Computed values

r2SCAN meta-GGA predicts that tetragonal Ba2CoH5 (I4mm, tetragonal) (spin-restricted) has a mass density of 4.63 g/cm³ and a cohesive energy per atom of 3.06 eV atom⁻¹.